DFT results

- In₂PSb (C2/m, monoclinic): PBEsol min. optical phonon freq. at Γ (imag. as negative) 76.51 cm-1
- MnIr2Ga (P4/mmm): PBEsol min. optical phonon freq. at Γ (imag. as negative) 98.12 cm-1
- InGa₂Al₂As₅ (I-4m2, tetragonal), +3% uniaxial strain parallel to [110]: HSE06 min. optical phonon freq. at Γ (imag. as negative) 55.35 cm-1
- B2 CoGa (Pm-3m), +3% biaxial strain in the (111) plane: r2SCAN min. optical phonon freq. at Γ (imag. as negative) 202.2 cm-1
- ScPtPd₂ (P4/mmm, tetragonal), under 15 GPa pressure: r2SCAN min. optical phonon freq. at Γ (imag. as negative) 145.0 cm-1
- In₃Ga₂Al₂P₇ (I-4m2, tetragonal), fixed In₃Ga₂Al₂As₇ cell: PET-OMAD-S (machine-learned potential) min. optical phonon freq. at Γ (imag. as negative) 46.46 cm-1
- Ni₃PdC (Pm-3m, cubic): HSE06 min. optical phonon freq. at Γ (imag. as negative) -159.9 cm-1
- ZrRu₂Sn (Fm-3m, cubic), +1% equibiaxial strain in (001): rev-vdW-DF2 min. optical phonon freq. at Γ (imag. as negative) 175.7 cm-1
- InNbO₄ (I4₁md, tetragonal): PBEsol min. optical phonon freq. at Γ (imag. as negative) 42.88 cm-1
- BaAgGa (P4/nmm, tetragonal): PET-OMat-S (machine-learned potential) min. optical phonon freq. at Γ (imag. as negative) 46.69 cm-1
- In₂N (R-3m, rhombohedral), fixed Sc₂N cell: HSE06+D3(BJ) min. optical phonon freq. at Γ (imag. as negative) 34.41 cm-1
- Y₃H₃I₂ClBr₃ (Cm, monoclinic), fixed Ac₃H₃I₂ClBr₃ cell: r²SCAN+D3(BJ) min. optical phonon freq. at Γ (imag. as negative) 56.21 cm-1